Computed values

1. CaMnF6 (calcium manganese fluoride) [C2/m], (010) facet, 11.4 Å thick: PBEsol+DMFT theoretical energy gap 2.67 eV
2. Ge3Si2C [P3m1], (11-20) facet, 9.2 Å thick: GAM (remark: doubtful: it includes the strain energy of another functional's geometry) γ_surf 0.14 J/m²
3. K4ThO4 (potassium thorium oxide) [C2/m], (010) facet, 7.5 Å thick: DFT-PBEsol γ_surf 0.57 J/m²
4. Ag5Al3 intermetallic [C2/m], (100) facet, 13.9 Å thick: TM electron work function 4.30 eV
5. alpha-cristobalite GeO2 [P41212]: DFT-HSE06 formation energy from the elements -1.68 eV atom⁻¹; vs experimental value: GeO2 (phase not stated): formation enthalpy = -580 kJ/mol (298 K)
6. Fe5Pt4Ni [Pmmm]: HISS magnetic moment per atom 1.84 μB per atom
7. Cu2SiTe4 [P-42m], silver replacing copper (Ag_{Cu}), 1 of 8 replaced: DFT-PBEsol substitution energy E_sub 0.19 eV
8. SrLa2ZrO6 [R3], N substituting for O (next to 1 Zr), 4.17% N: DFT-r2SCAN total spin moment per cell 1 μ_B, maximum spin magnetic moment on a single atom 0.717 μ_B
9. chalcopyrite InAgTe2, hafnium replacing silver (Hf_{Ag}), 1 of 10 replaced: DD-r2SCANH (remark: doubtful: the k-mesh, or the interpolation on it, may be too coarse) total spin moment per cell 1 μ_B, maximum spin magnetic moment on a single atom 0.496 μ_B
10. CsVN2 (cesium vanadium nitride) [Fd-3m], neutral vacant vanadium site (Va_{V}), 32-atom simulation cell, with respect to the elemental phases: DFT-PBEsol (remark: doubtful) formation energy E_f 11.53 eV
11. gersdorffite (NiAsS) [P213], neutral vacant nickel site (Va_{Ni}), supercell of 24 atoms: DFT-HSE06 N(E) within ~0.4 eV of EF 0.304 states/eV per atom
12. KN3 [R-3m], (11-20) surface, 10.3 Å film: PBEsol+D3(BJ) conduction band minimum below the vacuum level 0.96 eV
13. Y2MnAuC (yttrium manganese gold carbide) [P4/mmm], oxygen replacing carbon (O_{C}), 1 of 6 replaced: DFT-HSE06 total spin moment per cell 0.001 μ_B
14. Ca2AlBiO6 (calcium aluminum bismuth oxide) [P21/c], (010) facet, 5.6 Å thick: DFT-HSE06 mean nearest-neighbour distance 1.950 angstrom, height difference between the highest and lowest nuclei in the film 5.026 angstrom, minimum nearest-neighbour distance 1.743 angstrom
15. Sc2BiO2 [I4/mmm], (101) surface, 3.5 Å film: HSE12 N(E) within ~0.2 eV of EF 0.244 states/eV per atom
16. TiNbZn4 [F-43m], Ag substituting for Zn, 1 in 16: DFT-PBEsol N(E) within ~0.4 eV of EF 0.995 states/eV per atom
17. Cu2CoTi3S8 (copper cobalt titanium sulfide) [R-3m], bromine replacing sulfur (Br_{S}) (next to 1 Cu and 3 Ti), 1 of 16 replaced: optPBE-vdW N(E) within ~0.4 eV of EF 0.427 states/eV per atom, spin polarization near the Fermi level -1.53 %, total spin moment per cell 2.016 μ_B, maximum spin magnetic moment on a single atom 1.649 μ_B
18. TiIr2Al intermetallic [I4/mmm], ruthenium replacing iridium (Ru_{Ir}), 1 of 16 replaced: DFT-PBEsol substitution energy E_sub 0.32 eV
19. ordered Ga0.7Al0.3 [P-1], neutral vacant gallium site (Va_{Ga}) (site 2 of 4), in the gallium-rich limit, using a cell of 30 atoms: DFT-r2SCAN formation energy E_f -0.09 eV
20. LaY4As5 (lanthanum yttrium arsenide) [C2/m], (110) facet, 7.8 Å thick: rMS-RPBEl (remark: doubtful: it includes the strain energy of another functional's geometry) γ_surf 1.31 J/m²
21. Ti9InGa2N3 (titanium indium gallium nitride) [P-3m1]: TASK N(E) within ~0.4 eV of EF 0.997 states/eV per atom
22. InBiO4 (indium bismuth oxide) [Cmmm]: DFT-PBEsol formation energy from the elements -1.18 eV atom⁻¹
23. InSnBi intermetallic [F-43m]: DFT-HSE06 theoretical energy gap 0.00 eV
24. Mn5B3 (manganese boride) [Fmmm], neutral vacant boron site (Va_{B}) (10-fold site), in the manganese-rich limit, using a cell of 32 atoms: DFT-PBEsol (remark: doubtful: it relaxed to a cell whose proportions differ from the given one's by over 8%) formation energy E_f 1.47 eV
25. SrRhCoAs2 (strontium rhodium cobalt arsenide) [I-4m2]: PET-OMat-S (machine-learned potential) V/N 19.4 Å³ per atom
26. SrCaMnO4 (strontium calcium manganese oxide) [I4mm], neutral calcium on the manganese site (Ca_{Mn}), 28-atom simulation cell, with respect to the elemental phases: optB88-vdW (remark: doubtful: it includes the strain energy of another functional's geometry) formation energy E_f 2.90 eV
27. Cu2GeTe3 [Fdd2], neutral Ge vacancy, 24-atom cell: DFT-HSE06 N(E) within ~0.4 eV of EF 0.366 states/eV per atom
28. Ti2Pd2Sn intermetallic [R-3m], (0001) facet, 14.2 Å thick: vdW-DF magnetic moment per atom 0.18 μB per atom
29. Sb4S2SeTe3 [Cm], free-standing 2D crystal, 2 monolayers: r2SCAN+D3(BJ) cleavage energy Ecl 0.37 J/m²
30. Zr8CN7 [P4/mmm], neutral vacant nitrogen site (Va_{N}) (site 1 of 4), supercell of 32 atoms: DFT-r2SCAN N(E) within ~0.4 eV of EF 0.331 states/eV per atom
31. RbScS2 (rubidium scandium sulfide), film with its surfaces parallel to the (11-20) planes, thickness of about 10 Å, with substitution of the outermost Rb by Cs: DFT-HSE06 conduction band minimum below the vacuum level 1.82 eV
32. BaCaZnSb2 (barium calcium zinc antimonide) [Cmc21], germanium replacing antimony (Ge_{Sb}) (8-fold site), 1 of 12 replaced: vdW-DF2 (remark: doubtful: it includes the strain energy of another functional's geometry) substitution energy E_sub 1.03 eV